Calculated properties

Q: What does optPBE-vdW give for As substituting for S (site 1 of 4) in hexagonal ZnIn2S4 [P-3m1] (1 in 24) (remark: doubtful: the moment doesn't fit the electron count, so bands are partly filled on this k-mesh)?
A: The net spin magnetisation per cell is 0.778 μB and the maximum atom-resolved spin moment is 0.109 μB.

Task: estimate the HSE06 result for magnesium indium selenide (MgIn2Se4) [I-42m].
Answer: volume 28.9 Å³ per atom

Q: What does LDA give for B substituting for C in V4C2PS [P-6m2] (1 in 8) (remark: doubtful: it includes the strain energy of another functional's geometry)?
A: The energy of substitution is 0.04 eV.

Q: What does LDA give for indium on the tin site in La4Sb2Sn [I-42d] (1 in every 4 substituted) (remark: doubtful: it includes the strain energy of another functional's geometry)?
A: The energy of substitution is 0.87 eV.

Q: What does vdW-DF2 give for a neutral silicon-on-gold antisite in AuPd2Si4 [R-3m] (periodic cell with 28 atoms)?
A: The electronic DOS in a window of about ±0.4 eV centered on the Fermi energy is 0.327 states/eV per atom.

Task: estimate the WC result for the (100) surface of LaGaAl3 [I4mm] (6.4 Å film) (remark: doubtful: it includes the strain energy of another functional's geometry).
Answer: surface formation energy 1.05 J m⁻²

Q: What does r²SCAN+SOC give for the (001) surface of BaRh4Sn6 [I-42m] (14.4 Å film)?
A: The electronic DOS in a window of about ±0.2 eV centered on the Fermi energy is 0.421 states/eV per atom.

Task: estimate the r2SCAN result for the (001) surface of CrTa2 [I4/mmm] (14.5 Å slab).
Answer: surface formation energy 2.65 J m⁻²

Q: What does PBEsol give for Ir substituting for Co in ZnCo2O4 [I41/amd] (1 in 8)?
A: The lattice constant a is 5.741 Å, the lattice constant c is 8.117 Å, the average of the 6 shortest interatomic distances from the doping site is 2.026 Å and the ΔV/V (per-atom volumes) is 2.800 %.

Task: estimate the PBEsol result for the (11-20) surface of CaAl2Si2-type As2BaMg2 (8.9 Å slab).
Answer: ionization potential (IP) 4.09 eV

Task: estimate the r2SCAN result for Sn substituting for Si in YSi2 [P6/mmm] (1 in 16).
Answer: electronic DOS in a window of about ±0.4 eV centered on the Fermi energy 0.488 states/eV per atom

Q: What does HSE06 give for Fe6Ni2PdPt3 [P4/mmm] (remark: doubtful: it includes the strain energy of another functional's geometry)?
A: The ΔE_f is -0.33 eV atom⁻¹.

Q: What does HISS give for the (001) surface of NiSi2Zr [Cmcm] (3.8 Å slab)?
A: The electronic DOS in a window of about ±0.2 eV centered on the Fermi energy is 0.360 states/eV per atom.

Q: What does M06-SX give for sulfur on the selenium site (site 8 of 8) in Ga3In5Se8 [Pm] (12.5% S-doped)?
A: The calculated max. energy gap near E_F is 1.533 eV and the calculated energy separation between the highest filled and lowest empty states is 1.533 eV.

Task: estimate the PBEsol result for Ga7NiSb8 [P-4m2] (two solute atoms far from each other) (remark: doubtful).
Answer: pair association energy (negative favors association) -0.103 eV

Task: estimate the r²SCAN+D3(BJ) result for manganese on the antimony site in tetradymite-type Sb2SeTe2 (1 in every 14 substituted).
Answer: net spin magnetisation per cell 4.074 μB and maximum atom-resolved spin moment 4.352 μB